Computed values

Within LAK on r2SCAN geometries, a Zn atom (bonded to 4 O; 3.06 Å from the defect) at an O vacancy holding one H (charge -1; as H on metal; the missing O was bonded to 1 In, 1 Ga and 1 Zn; nearest metals In at 2.0 Å, Zn at 2.0 Å, Ga at 2.0 Å, Ga at 3.0 Å and Zn at 3.7 Å) in low-density a-InGaZnO4 (ρ = 4.75 g/cm³) (remark: such values missed their lab check; a learned potential made the glass; it may ionize in a larger cell; metals trap two of the electrons, and in HSE06 such forms are almost never as stable as charge +1) is found to have a quadrupole coupling C_Q of ⁶⁷Zn of 29.4 MHz.
Within r2SCAN+rVV10, wurtzite AlN with Ca on 8.33% of the cation sites and Ti on 8.33% of the cation sites ((0001) film at +2% biaxial strain, one quasi-random Al40Ca4Ti4N48 cell, single domain) is found to have a clamped-ion piezoelectric constant e33 of -0.39 C/m², an internal-strain part of the piezoelectric constant e33 of 2.56 C/m² and a clamped-ion elastic constant C33 of 390 GPa.
monoclinic P21/c ZrO2 co-doped with Sc (6.25%) and Ta (6.25%) on the cation sublattice (0 GPa, Zr28Sc2Ta2O64 quasirandom supercell, single configuration) was studied in LDA (remark: not checked against measurements), where its shortest edge of the pseudocubic cell equals 5.069 Å, its middle edge of the pseudocubic cell equals 5.165 Å and its longest edge of the pseudocubic cell equals 5.226 Å.
Si-Si scission by F⁻(aq) (Si model cluster: SiH2(OH)-Si(OH)3) (explicit solvation by 3 further H2O, 1 mol dm⁻³ etchant, by an associative mechanism) was studied in PBE0-D3(BJ)/SMD//B3LYP-D4 (remark: this method missed its lab check; the vibrations don't confirm a saddle), where its Gibbs energy of the first transition state relative to the separated reactants (Si-F forms, 25 °C) equals 31.7 kJ/mol.
Within a collision-limit estimate on r2SCAN-D4//PBE0-D3(BJ), the gas-phase reaction W(SiMe3)F5 → WF5 + SiMe3 (remark: not checked against measurements) is found to have a log10 of an upper bound on the high-pressure rate constant in s⁻¹ (200 °C) of -1.7, a log10 of an upper bound on the high-pressure rate constant in s⁻¹ (300 °C) of 2.1 and a log10 of an upper bound on the high-pressure rate constant in s⁻¹ (400 °C) of 4.7.
Within harmonic transition-state theory on rev-vdW-DF2, Ta(CH3)(ads) → Ta(CH2)(ads) + H(ads) on Al-terminated Al3Ta(110) (remark: this method missed its lab check on barriers; the barrier may be too low, as DFT didn't follow the whole path) is found to have a log10 of the forward rate constant in s⁻¹ (200 °C) of 6.3, a log10 of the forward rate constant in s⁻¹ (300 °C) of 7.4, a log10 of the forward rate constant in s⁻¹ (400 °C) of 8.1 and a log10 of the backward rate constant in s⁻¹ (300 °C, per site at unit coverages) of 10.0.
an isolated neutral Ni–Ru atom pair (lowest state found, repulsive part of V(R), classical collision of moving Ni with stationary Ru, lab-frame projectile energy) was studied in scalar-relativistic r2SCAN (remark: not checked against measurements), where its nuclear stopping cross section (at 158 eV) equals 275 eV Å², its nuclear stopping cross section (at 474 eV) equals 532 eV Å², its nuclear stopping cross section (at 1581 eV) equals 1010 eV Å² and its nuclear stopping cross section (at 4742 eV) equals 1660 eV Å².
Within r2SCAN + transition-state theory, a-In-Ga-Zn-O (In:Ga:Zn = 2:2:1) containing an H_i defect (independent structural model 5 with 168 atoms) (remark: a learned potential made the glass; the activation energy is too high, to judge by measurements) is found to have a log10 of the defect's diffusivity in cm²/s (charge +1, at 100 °C) of -15.9, a log10 of the defect's diffusivity in cm²/s (charge +1, at 200 °C) of -12.8, a log10 of the defect's diffusivity in cm²/s (charge +1, at 300 °C) of -10.8 and a log10 of the defect's diffusivity in cm²/s (charge +1, at 400 °C) of -9.5.
Within r2SCAN+rVV10 with PBEsol's Born charges and ε∞, a (100)-oriented TiO2/GeO2 superlattice in the rutile structure (1 cation layers alternating with 3, unstressed P2/m phase, parent rutile axes, single-domain state at 0 K, strain held fixed) (remark: this method missed its lab check; undoped rutile TiO2 comes out much too soft) is found to have a permittivity between fields of ±1 MV/cm (normal to the layers) of 18.7, a polarization induced by 1 MV/cm (normal to the layers) of 1.56 μC/cm² and an energy density stored at 1 MV/cm (normal to the layers) of 0.79 J/cm³.
cubic TiN (Fm-3m) (relaxed (110)[1-10] shear, constant hydrostatic P = 8 GPa, stress and strain measured from the pressurized state) was studied in RPBE (remark: not checked against measurements; in r2SCAN an instability sets in before the peak), where its ideal shear strength (first peak of the true stress) equals 30.9 GPa and its engineering shear strain at the peak stress equals 21 %.
Within PBEsol + Kubo-Greenwood, aluminum atoms randomly occupying iridium lattice sites in cubic IrAl (Pm-3m) (Ir-site fraction 12%, overall site fraction 6.1/100, no phonons, direction-averaged) (remark: not checked against measurements; over 15% unsure, as the sampled cells differ; the extrapolation to zero broadening is over 20% unsure; spin-orbit coupling, which is left out, would probably raise it) is found to have a residual resistivity of 92.7 μΩ cm and a residual resistivity per defect concentration of 15 μΩ cm per % of sites.
Within rev-vdW-DF2, a stack of MoSe2, MoSe2 and WSe2 (bottom to top) in AbA BaB CbC stacking (sites lettered from the bottom, anions in capitals, strained to a common lattice) (remark: not checked against measurements) is found to have a lattice constant of 3.296 Å, an interlayer binding energy (per interface) of 22.78 meV/Å², an electrostatic potential step (vacuum above minus below) of 94.7 mV and an out-of-plane 2D polarization (positive upward) of 0.838 pC/m.
Within PBEsol, anatase TiO2 with 2 Ga for Ti and 1 W for Ti in 8 formula units (lowest arrangement found, stress-free, space group Cm, the ideal anatase cell's axes a ≤ b) (remark: not checked against measurements) is found to have a lattice constant a of 3.761 Å, a lattice constant b of 3.780 Å, a lattice constant c of 9.692 Å, a volume per formula unit of 34.45 Å³ and a largest deviation of a cell angle from 90° of 0.2 degrees.
Within DD-PBE0, interstitial H in amorphous Ga2O3 (mean over samples) (remark: a learned potential made the glass; the activation energy is too high, to judge by measurements) is found to have a long-range migration barrier from the deepest site (charge +1) of 1.43 eV.
Within r2SCAN with HSE06 band edges, a substitutional Ta impurity at the Te site (Ta_{Te}) in α-TeO2 (chemical potentials referenced to the elemental phases) (remark: not checked against measurements) is found to have a formation energy with Fermi level in mid gap of -5.46 eV and a most stable charge with Fermi level in mid gap of 1 e.
The band of the bend of CH bonded to two C (mixed with the bend of OH bonded to two Hf; the 8th highest in wavenumber of 9 such; one mode per cell) at the reacting site after the step OH* + aniline → NHPh* + H2O on hydroxylated m-HfO2(-111) with 2.3 terminal and 2.3 bridging OH groups per nm² (simulation cell of 1.3 nm²) was studied in r2SCAN+rVV10 (remark: not checked against measurements; the product may have lower forms), where its infrared intensity (per cell, field normal to the surface) equals 0.1 km/mol.
a rearranged form of hydroxylated hexagonal La2O3(0001), with OH, after replacing 5.0 OH per nm² by Br (1.20 nm² cell) was studied in r2SCAN+rVV10 (remark: a rebuilt layer, which a real surface needn't reach; from a provisional projection), where its mean ICOHP of the intact back bonds to O before the modification (surface La bonded to 2 Br of the added atoms) equals -3.13 eV and its mean ICOHP of the intact back bonds to O after the modification (surface La bonded to 2 Br of the added atoms) equals -3.02 eV.
the surface reaction Ni(CH2CHCH2)(CH2CHCH)_ads → Ni(CH2CHCH2)_ads + CH2CHCH_ads over Ni(111) was studied in r2SCAN+rVV10//rev-vdW-DF2 (remark: this method puts whole depositions too far uphill), where its reaction energy (each species adsorbed separately) equals 0.43 eV.
Within r2SCAN on HSE06 geometries, interstitial H next to interstitial O in alpha-Al2O3 (R-3c) (charge 0, spin 1/2, about C1 symmetry) (remark: this charge is never the stable one) is found to have a net spin on all the Al atoms of -0.02 electrons, a net spin on all the H atoms of 0.01 electrons and a net spin on all the O atoms of 1.01 electrons.
Within r2SCAN+rVV10, isolated Ru atom on defective free-standing ML 1H-MoSe2 (one V_Se, upper Se sublayer) (remark: not checked against measurements; from below, a trap on the path costs more to leave; assumes that the spin changes freely) is found to have a barrier to pass through the sheet from where it lands (from above) of 3.07 eV and a barrier to pass through the sheet from where it lands (from below) of 0.65 eV.
Within scalar-relativistic r2SCAN, an isolated neutral Cl–Ni atom pair (lowest state found, φ defined by V(r) = (Z_1Z_2e²/4πε_0r)φ(r)) (remark: not checked against measurements) is found to have a screening function (0.5 Å apart) of 0.0664, a screening function (0.6 Å apart) of 0.0446, a screening function (0.7 Å apart) of 0.0283, a screening function (0.8 Å apart) of 0.0182, a screening function (0.9 Å apart) of 0.0121 and a screening function (1 Å apart) of 0.00822.
Within r2SCAN-D4//ωB97X-D3(BJ), the gas-phase dissociative electron attachment e⁻ + TiF2(OH) → TiF(OH) + F⁻ (remark: not checked against measurements) is found to have a thermochemical threshold energy at 0 K of 3.18 eV.
Within PBEsol + Boltzmann transport, CsCl-type NiAl(100), Al termination, smooth bare surface (A = 131 Å² per surface cell) (remark: the same calculation in r2SCAN missed its lab check on pure metals) is found to have a diffuseness 1 - p of electron scattering (share of drift momentum lost, 0 if specular) of 0.023, an added resistivity times thickness per surface of a thick film of 0.26 μΩ cm nm, a diffuseness 1 - p of electron scattering (share of drift momentum lost, 0 if specular) (before relaxation) of 0.030 and an added resistivity times thickness per surface of a thick film (if it were fully diffuse) of 11.46 μΩ cm nm.
the gas-phase dissociation WF4(OH)⁻ → WF4 + OH⁻ was studied in ωB97M-V//ωB97X-D3(BJ) (remark: not checked against measurements; a ground state's spin is unsure), where its dissociation energy at 0 K equals 4.13 eV.
Ca on Ge's site in zinc-blende GeSi (F-43m) (ordered model, charge -2, Ca relaxed off the site, no free-carrier scattering, 1e20 defects/cm³) was studied in r2SCAN + T-matrix and Boltzmann transport (remark: this method missed its lab check on dopants that give free carriers; the real, disordered material conducts heat much less well; rough, as an atom is too loosely held to be harmonic), where its mean phonon-defect scattering rate from the force-constant change alone (0.5 THz) equals 0.10 ns⁻¹, its mean phonon-defect scattering rate from the force-constant change alone (1 THz) equals 2.1 ns⁻¹, its mean phonon-defect scattering rate from the force-constant change alone (1.5 THz) equals 190 ns⁻¹, its mean phonon-defect scattering rate from the force-constant change alone (2 THz) equals 84 ns⁻¹, its mean phonon-defect scattering rate from the force-constant change alone (3 THz) equals 160 ns⁻¹ and its mean phonon-defect scattering rate from the force-constant change alone (4 THz) equals 130 ns⁻¹.
Within B3LYP-D4/C-PCM, the first transition state in the aqueous cleavage of the Si-H bond of Si(OH)F2-H by HF (3 further explicit waters, etchant at 1 mol/L, associative path; at this point: Si-F forms and H transfer) is found to have a Si-H distance (bond to the leaving group) of 1.456 Å, a magnitude of the imaginary frequency of 210 cm-1, a Si-F distance (forming bond) of 2.316 Å and an angle between the forming bond and the bond to the leaving group of 74 degrees.
Within PBEsol on r2SCAN geometries, the recoil ejection of F from the surface of Si(111), with one H on each top Si atom, then modified (H replaced by F: 0.9 per nm²) (kick along the outward normal to the F atom, which has 1 F-Si bond to the surface and is outermost, 1.15 nm² cell at 0 K) (remark: the same calculation in r2SCAN missed its lab check on differences between elements' cohesive energies) is found to have a frozen-atom removal energy (to take neutral F far away with every atom frozen) of 6.18 eV.
Within B3LYP-D4/C-PCM with no outer waters, aqueous [ZnF(H2O)5]⁺ (octahedral, singlet) is found to have a bond length from Zn to F of 1.933 Å, a shortest bond length from Zn to water of 2.156 Å and a longest bond length from Zn to water of 2.179 Å.
Within r2SCAN-D4//ωB97X-D3(BJ), the gas-phase dissociation WCl5(OH) → WCl5 + OH (remark: not checked against measurements) is found to have a bond dissociation energy at 0 K of 3.11 eV.
Y-substituted polar orthorhombic ZrO2 with Y on 6.25% of cation sites and 1.56% of the O sites vacant to compensate it (one Zr30Y2O63 quasi-random supercell as a single-domain (001) film, equibiaxial strain of +2%, Voigt axes set with 1 on the long axis and 3 on the polarization vector counted from the fluorite structure) was studied in PBEsol (remark: not checked against measurements), where its piezoelectric constant e33 equals -1.98 C/m², its piezoelectric constant e31 equals -2.51 C/m², its piezoelectric constant e32 equals -1.95 C/m², its piezoelectric constant e15 equals -0.49 C/m² and its piezoelectric constant e24 equals 0.57 C/m².
Within r2SCAN-D4//PBE0-D3(BJ), the gas-phase reaction CH3Br → CH3 + Br is found to have a reaction enthalpy at 298 K of 276.4 kJ/mol.
Cu adatom on free-standing 1L 1H-WS2 with a WS6 nanopore (one W and all six S bonded to it absent) (adsorption geometry, 74-atom sheet under periodic boundary conditions) was studied in HSE06+rVV10 on r2SCAN+rVV10 geometries, where its highest filled level relative to the vacuum (on the atom's side) equals -5.96 eV and its lowest empty level relative to the vacuum (on the atom's side) equals -5.38 eV.